* TaCu (Pmmn, orthorhombic): r2SCAN real part of the dielectric function at 633 nm 8.1, imaginary permittivity ε″ at 633 nm 26
* Sr3NiC4 (C2/m, monoclinic): r2SCAN real part of the dielectric function at 633 nm 0.73, imaginary permittivity ε″ at 633 nm 6.7
* ordered Zr3In0.5Ga0.5 (Pm-3, cubic): r2SCAN real part of the dielectric function at 633 nm -6.8, imaginary permittivity ε″ at 633 nm 23
* CoNi2Pt (Pmm2): r2SCAN real part of the dielectric function at 633 nm -13, imaginary permittivity ε″ at 633 nm 27
* ScSe5 (Cmcm, orthorhombic): r2SCAN+rVV10 real part of the dielectric function at 633 nm -4.2, imaginary permittivity ε″ at 633 nm 14
* YHfRh (Pnma, orthorhombic): r2SCAN real part of the dielectric function at 633 nm 2.1, imaginary permittivity ε″ at 633 nm 18
* Au2AgAl (I4/mmm): r2SCAN real part of the dielectric function at 633 nm -12, imaginary permittivity ε″ at 633 nm 12
* Ag2ZnInS4 (I-4, tetragonal): r2SCAN real part of the dielectric function at 633 nm 3.5, imaginary permittivity ε″ at 633 nm 0.60
* LaNi5Ga2 (Immm, orthorhombic): r2SCAN real part of the dielectric function at 633 nm -9.6, imaginary permittivity ε″ at 633 nm 21
* Y2FeB10 (Pbam, orthorhombic): r2SCAN real part of the dielectric function at 633 nm 12, imaginary permittivity ε″ at 633 nm 11
* Fe4NiRh5 (P4/mmm, tetragonal): r2SCAN real part of the dielectric function at 633 nm 4.0, imaginary permittivity ε″ at 633 nm 30
* MgPd6As2 (C2/m, monoclinic): r2SCAN real part of the dielectric function at 633 nm -4.2, imaginary permittivity ε″ at 633 nm 13
* CaPt12B6 (R-3m, rhombohedral): r2SCAN real part of the dielectric function at 633 nm 1.4, imaginary permittivity ε″ at 633 nm 19
* Sr4Al5 (P63/mmc, hexagonal): r2SCAN real part of the dielectric function at 633 nm -0.35, imaginary permittivity ε″ at 633 nm 21
* BaIn3Bi (I4mm): r2SCAN+rVV10 real part of the dielectric function at 633 nm -5.0, imaginary permittivity ε″ at 633 nm 27
* ZrAsSe (Immm): r2SCAN real part of the dielectric function at 633 nm 7.6, imaginary permittivity ε″ at 633 nm 15